Simulation summary

r2SCAN+rVV10 gives the reaction GaCl(g) + H* → GaHCl* (insertion in a surface bond) at a surface Al atom on AlN(0001) with adsorbed H (θ_H = 0.75 ML, cell area 1.00 nm²) (remark: other bonds change too) a Bader charge of the reacting Al atom at the transition state of 1.87 e, a Bader charge of the reacting H atom at the transition state of -0.23 e and a Bader charge of the reacting Ga atom at the transition state of 0.71 e.